crystal	space group	system	functional	remark	result
ordered Hf0.5Zr0.5O2	Pc	silicon–fluorine defect pair (SiHf–FO), polar orthorhombic polymorph, (001) planes occupied alternately by hafnium and zirconium, defect of net charge +1 at the oxygen position 2.04 to 2.13 Å from 2 Hf and 2.17 Å from 1 Zr	r²SCAN	such values missed their lab check, which had only other elements	Zr 3d initial-state CLS (binding-energy scale, perfect-crystal reference) of one atom at a distance of 3.3 Å from the defect centre 0.11 eV; Zr 3d initial-state CLS (binding-energy scale, perfect-crystal reference) of one atom at a distance of 3.6 Å from the defect centre 0.41 eV
monoclinic ZrO2	-	fluorine–chlorine defect pair (F_i–Cl_O), charge state 0, at the O site coordinated by 3 Zr at 2.05–2.16 Å	r²SCAN	such values missed their lab check, which had only other elements	Zr 3d initial-state CLS (binding-energy scale, perfect-crystal reference) of one atom at a distance of 2.1 Å from the defect centre 0.18 eV; Zr 3d initial-state CLS (binding-energy scale, perfect-crystal reference) of one atom at a distance of 2.3 Å from the defect centre 0.41 eV; Zr 3d initial-state CLS (binding-energy scale, perfect-crystal reference) of one atom at a distance of 2.5 Å from the defect centre 0.20 eV; Zr 3d initial-state CLS (binding-energy scale, perfect-crystal reference) of one atom at a distance of 3.6 Å from the defect centre 0.29 eV; Zr 3d initial-state CLS (binding-energy scale, perfect-crystal reference) of one atom at a distance of 3.7 Å from the defect centre 0.11 eV; Zr 3d initial-state CLS (binding-energy scale, perfect-crystal reference) of one atom at a distance of 4.1 Å from the defect centre 0.18 eV